Computed values

Al$_{5}$As$_{3}$N$_{2}$ (space group Cm); DFT-PBEsol; heat of formation -0.6 eV/atom
ordered AsSbS$_{1.5}$Te$_{1.5}$ (space group R$\bar{3}$m); TM (remark: doubtful: it includes the strain energy of another functional's geometry); heat of formation 0.0 eV/atom
InGaAs2O8 (space group Immm); DFT (LDA); heat of formation -1.7 eV/atom
GeLi$_{2}$PbS$_{3}$Se (space group Cm); DFT-r2SCAN; heat of formation -0.9 eV/atom
titanium nickel stannide (TiNiSn) (space group P6$_{3}$/mmc); DFT-PBEsol; heat of formation -0.5 eV/atom
BeGeLi$_{2}$Se$_{4}$ (space group I$\bar{4}$); r2SCAN+D3(BJ) (remark: doubtful: it includes the strain energy of another functional's geometry); heat of formation -0.9 eV/atom
GeSi3C3Sn (space group Amm2); DFT (LDA) (remark: doubtful: it includes the strain energy of another functional's geometry); heat of formation 0.3 eV/atom
ordered Hg$_{0.5}$Zn$_{0.5}$Se$_{0.5}$S$_{0.5}$ (space group Cc); r2SCAN+D3(BJ)-ATM; heat of formation -0.6 eV/atom
Mg$_{2}$OS$_{5}$ScW (space group P1); DFT-r2SCAN; heat of formation -1.5 eV/atom
O$_{5}$PSb (space group P4/nmm); SevenNet-0 (machine-learned potential); heat of formation -1.7 eV/atom
BaMgSSe (space group Pmm2); DFT-HSE06; heat of formation -1.9 eV/atom
GaIrLaN (space group P4/nmm); BEEF-vdW; heat of formation -0.8 eV/atom